formula & space group & case & theory & remark & formation energy [eV per atom] & experimental value \\
\hline
4H-carborundum & - & initialized in form 1 of P63mc & r2SCAN meta-GGA & - & -0.36 & formation enthalpy -66.6 kJ/mol, or -0.345 eV/atom (4H) \\
Si2CO6 & C222 & - & revPBE & doubtful: it includes the strain energy of another functional's geometry & -1.91 & - \\
ordered Sn$_{0.5}$Ge$_{0.1}$Si$_{0.4}$ & Imm2 & - & GGA-PBE & - & 0.12 & - \\
strontium iron oxide Sr$_{2}$Fe$_{2}$O$_{5}$ & P4/mmm & - & rVV10 & doubtful: it includes the strain energy of another functional's geometry & -2.26 & Sr2Fe2O5 (Ima2): formation enthalpy -509.6 kcal/mol (298 K) \\
Pb3HfZr2S9 & P3m1 & - & r2SCAN+rVV10 & doubtful: it includes the strain energy of another functional's geometry & -1.29 & - \\
NdMnO$_{3}$ (neodymium manganite) & Pm-3m & - & r2SCAN+rVV10 & not the ground state; doubtful: it includes the strain energy of another functional's geometry & -2.97 & - \\
Bi3SbTe6 & - & sheet & DFT-LDA & - & -0.12 & - \\
K6ZnS4 & P63mc & - & GGA-PBE & - & -1.07 & - \\